DFT results

Q: What does HSE06 give for CdHe2HfF6 in Fm-3m (on the lattice of CdHe2TiF6)?
A: The theoretical smallest direct gap is 9.717 eV.

In the lab, unstrained Bi2O3 (β, tetragonal, P-421c) shows a band gap of 2.58 eV.
Task: estimate the PBEsol result for ε-Bi2O3 in Pccn (-3% biaxial strain in the (100) plane).
Answer: theoretical smallest direct gap 2.138 eV

Task: estimate the HSE06 result for Mg2Cd4ZnS7 in R3m (same cell size and shape as Mg2Cd4ZnSe7).
Answer: theoretical smallest direct gap 2.146 eV

Q: What does HSE06 give for Ag2CO3 in P21/m (at 7.5 GPa)?
A: The theoretical smallest direct gap is 2.821 eV.